short-circuited TiN(111)/Pca2_1-Hf0.5Zr0.5O2(001)/TiN(111) heterostructure with each electrode terminated by its N plane, 8 cation planes thick, ordered alloy, rock-salt TiN strained to fit the film, abrupt single-domain model, polarization counted from cubic fluorite, with 1/2 O removed for each outermost cation at its top interface, polarized away from the top interface
functional: PBEsol on r²SCAN+rVV10 geometries
remark: the same calculation in HSE06 missed its lab check
Φn (P pointing away from the interface): 2.16 eV
electron SBH at the interface on the head side of the polarization vector: 3.91 eV
hole barrier Φh at the interface with negative bound polarization charge: 1.95 eV
hole Schottky barrier height with polarization pointing toward the interface: 0.20 eV

short-circuited Hf/wz-ZnO/Hf heterostructure with all layers (0001)-oriented, 8 cation planes thick, hcp Hf strained to fit the film, single domain
functional: RPBE on r²SCAN+rVV10 geometries
remark: the same calculation in HSE06 missed its lab check; an interface reacted; sensitive to the k-mesh; a band edge is near the Fermi level in r2SCAN+rVV10, so carriers may spill into the film
Φn (P pointing away from the interface): -0.29 eV
electron SBH at the interface on the head side of the polarization vector: -0.09 eV
hole barrier Φh at the interface with negative bound polarization charge: 1.20 eV
hole Schottky barrier height with polarization pointing toward the interface: 1.00 eV